First-principles data

Compound	Space group	System	Method	Remark	Result
HfZr2S4Se2	P-3m1	-	optB88-vdW	-	E_form -1.72 eV per atom
tetragonal PbB₂Se₄	#97	-	DFT-r2SCAN	-	volume per atom 22.3 Å3/atom
cubic Ru₄AlSn₃	#229	-	rMS-RPBEl	doubtful: it includes the strain energy of another functional's geometry	E_form -0.29 eV per atom
hexagonal Ni₆HfAl	#187	-	DFT-PBEsol	-	volume per atom 11.8 Å3/atom
LiNbO3-type zinc metagermanate	-	-	rigid-ion Morse (force field)	-	volume per atom 9.4 Å3/atom
hexagonal Hf₂Zr₃VN₆	#189	-	DFT-HSE06	-	net spin moment 0.08 Bohr magnetons per atom
tetragonal LiCd₂GaTe₄	#121	at a pressure of 3 GPa	DFT-r2SCAN	-	lowest zone-center optical phonon frequency (negative if imaginary) 36.11 cm⁻¹; ⟨ε_∞⟩ 7.047; long-wavelength refractive index n_∞ averaged over polarisation directions 2.655
rhombohedral Ga₂AsBi	#160	same cell size and shape as Ga₂AsSb	DFT-r2SCAN	-	mean nearest-neighbour distance 2.491 angstrom; average distance from the Bi site to its 4 nearest neighbors 2.637 angstrom